First-principles data

MnCo6Al5 intermetallic (space group Cmmm, #65), (110) facet by DFT-r2SCAN -> surface energy γ 2.53 J/m^2
chalcopyrite ZnGeSb2 (space group I-42d), (112) surface by r²SCAN+rVV10 (remark: may be polar) -> surface energy γ 0.72 J/m^2
Y2CuGe4O12 (space group P-1, #2) by r²SCAN+U -> average volume per atom 13.2 Å³ per atom
lithium molybdenum oxide (LiMo2O4) (space group Imma, #74) by r²SCAN+U+rVV10 -> K_0 92 GPa